Computed values

wet-etch step in which H$_{3}$PO$_{4}$ in water breaks the Hf-O bond of the HfO$_{2}$ cluster model Hf(OH)$_{3}$-OHf(OH)$_{3}$, 4 further explicit waters, etchant at 1 mol/L, a path on which the metal first binds the new group | ωB97M-V/SMD//B3LYP-D4 (remark: this method missed its lab check; includes the metal's uptake of water; the metal may hold too few waters; forms with a further bridge, which can be much lower, were left out) | electronic energy change from the isolated reactants to the product complex -224.7 kJ/mol
aqueous-phase HCl attack that cleaves the Sn–O bond of the Sn-silicate model cluster SnF$_{3}$-OSi(OH)$_{3}$, 3 further explicit waters, etchant at 1 mol/L, its parts already together, a path on which the metal first binds the new group | ωB97M-V/SMD//B3LYP-D4 (remark: this method missed its lab check; includes the metal's uptake of water; the metal may hold too few waters; forms with a further bridge, which can be much lower, were left out) | electronic energy change from the isolated reactants to the product complex -211.9 kJ/mol
aqueous-phase HF attack that cleaves the Ti–O bond of the Ti-silicate model cluster Ti(OSiH$_{3}$)$_{2}$(OH)-OSiH$_{3}$, 3 further explicit waters, etchant at 1 mol/L, a path on which the metal first binds the new group | ωB97M-V/SMD//B3LYP-D4 (remark: this method missed its lab check; includes the metal's uptake of water; the metal may hold too few waters; forms with a further bridge, which can be much lower, were left out) | electronic energy change from the isolated reactants to the product complex -85.3 kJ/mol
aqueous scission of the silicon–oxygen bond in Si(OH)$_{3}$-OSi(OSiH$_{3}$)$_{3}$ (a molecular model for SiO$_{2}$) by HF in the presence of H$_{3}$O⁺, 3 further explicit waters, etchant at 1 mol/L, its parts already together, associative path | ωB97M-V/SMD//B3LYP-D4 (remark: this method missed its lab check) | electronic energy change from the isolated reactants to the product complex -52.1 kJ/mol
acid hydrolysis of the Ge–O bond in the GeO$_{2}$ cluster model Ge(OH)$_{3}$-OGe(OH)$_{3}$ by aqueous H$_{3}$O⁺, 2 further explicit waters, etchant at 1 mol/L, associative path | ωB97M-V/SMD//B3LYP-D4 (remark: this method missed its lab check; probably too high, as the hydronium must stay beside the bond) | electronic energy change from the isolated reactants to the product complex -44.3 kJ/mol